Crystal; System; Theory; Shortest O-Nb bond length between adsorbate and surface [angstrom]
OH adsorbed on bare Nb(110); coverage 0.81 per nm², intact; vdW-DF2; 2.27